A surface Hf atom (bonded to 6 O, and to O of the adsorbate; 3.3 Å below the adsorbate-free surface's top heavy atom) beside intact adsorbed Co(CO)3(NO) on amorphous HfO2 with 6.7 OH per nm² (coverage 0.84 per nm²) was studied in PBEsol ΔSCF on r²SCAN+rVV10 geometries (remark: its lab check passed, but had no case like this; one small patch, and a learned potential made the glass; less sure, as electrons probably drifted into a level that the hole pulls down; less sure for a transition metal in a compound), where its Hf 4f7/2 chemical shift referenced to the substrate's own Hf 4f7/2 line equals 0.34 eV.

A Hf atom (in C7H14HfN3; bonded to 3 N and 5 C, and to O of the surface) of the adsorbed product of the step O-Hf(C5H5)(NMe2)2* + N2H4 → O-Hf(C5H5)(NMe2)(NHNH2)* + HNMe2 (earlier: HfCp(NMe2)3 binds at O-H and loses NMe2 as HNMe2) on α-cristobalite SiO₂ (101) with silanol number α_OH = 4.9 nm⁻² (single silanols) (areal coverage of 0.61 per square nanometer) was studied in r²SCAN ΔSCF on r²SCAN+rVV10 geometries (remark: not checked against measurements; the product may have lower forms; less sure for a transition metal in a compound), where its hafnium 4f7/2 binding energy minus that of hafnium bonded to 3 nitrogen and 5 carbon atoms in gaseous HfCp(NMe2)3 equals 1.22 eV, its initial-state part of the Hf 4f7/2 shift (relative to Hf bonded to 3 N and 5 C in gaseous HfCp(NMe2)3) equals 1.58 eV and its final-state (screening) part of the Hf 4f7/2 shift (relative to Hf bonded to 3 N and 5 C in gaseous HfCp(NMe2)3) equals -0.36 eV.

A Hf atom (bonded to 3 N and 5 C, and to Ge of the surface) of intact adsorbed HfCp(NMe2)3 on p(2×2) asymmetric-dimer reconstruction of clean Ge(100) (areal coverage of 0.78 per square nanometer) was studied in r²SCAN ΔSCF on r²SCAN+rVV10 geometries (remark: not checked against measurements; partly dissociated, with a bond stretched by over 18%; less sure, as electrons probably drifted into a level that the hole pulls down; less sure for a transition metal in a compound), where its hafnium 4f7/2 binding energy minus that of hafnium bonded to 3 nitrogen and 5 carbon atoms in gaseous HfCp(NMe2)3 equals 0.83 eV and its final-state (screening) part of the Hf 4f7/2 shift (relative to Hf bonded to 3 N and 5 C in gaseous HfCp(NMe2)3) equals -2.06 eV.

Within r²SCAN ΔSCF on r²SCAN+rVV10 geometries, a Hf atom (bonded to 4 Cl, and to 2 Ta of the surface) of intact adsorbed HfCl4 on clean Ta(110) (areal coverage of 0.81 per square nanometer) (remark: not checked against measurements; partly dissociated, with a bond stretched by over 18%; less sure for a transition metal in a compound) is found to have a work-function-corrected Hf 4f7/2 binding energy shift vs. Hf with 4 bonded Cl neighbours in HfCl₄ vapour (Φ of the adsorbate-free surface added) of -4.31 eV, an initial-state Hf 4f7/2 binding energy shift (vs. Hf bound to 4 Cl in gaseous HfCl₄, work function of the adsorbate-free surface added) of -0.76 eV and a final-state (FS) term of the Hf 4f7/2 CLS (ref. Hf bound to 4 Cl in HfCl₄ gas, adsorbate-free surface WF added) of -3.55 eV.

Within r²SCAN ΔSCF on r²SCAN+rVV10 geometries, a Hf atom (in C7H12HfNO; bonded to O, N and 5 C, and to 3 O of the surface) of the adsorbed product of the step O-Hf(C5H5)(NMe2)2* + H2O → O-Hf(C5H5)(NMe2)(OH)* + HNMe2 (earlier: HfCp(NMe2)3 binds at O-H and loses NMe2 as HNMe2) on hydroxylated monoclinic ZrO2(001), with 7.5 bridging OH per nm² (coverage 0.93 per nm²) (remark: not checked against measurements; the product may have lower forms; less sure for a transition metal in a compound) is found to have a hafnium 4f7/2 binding energy minus that of hafnium bonded to 3 nitrogen and 5 carbon atoms in gaseous HfCp(NMe2)3 of 1.02 eV, an initial-state part of the Hf 4f7/2 shift (relative to Hf bonded to 3 N and 5 C in gaseous HfCp(NMe2)3) of 1.84 eV and a final-state (screening) part of the Hf 4f7/2 shift (relative to Hf bonded to 3 N and 5 C in gaseous HfCp(NMe2)3) of -0.82 eV.

Within RPBE ΔSCF on r²SCAN+rVV10 geometries, a Hf atom (bonded to 4 N, and to 2 Ir of the surface) of intact adsorbed Hf(NEtMe)4 on clean Ir(111) (areal coverage of 0.63 per square nanometer) (remark: not checked against measurements; less sure for a transition metal in a compound) is found to have a core-level Hf 4f7/2 binding-energy shift (relative to Hf bonded to 4 N in gaseous Hf(NEtMe)4, after adding the adsorbate-free surface's work function) of 0.52 eV.

A Hf atom (bonded to 4 Cl, and to 3 Pd of the surface) of intact adsorbed HfCl4 on bare Pd(111) (coverage 0.95 per nm²) was studied in PBEsol ΔSCF on r²SCAN+rVV10 geometries (remark: not checked against measurements; less sure for a transition metal in a compound), where its work-function-corrected Hf 4f7/2 binding energy shift vs. Hf with 4 bonded Cl neighbours in HfCl₄ vapour (Φ of the adsorbate-free surface added) equals -3.02 eV.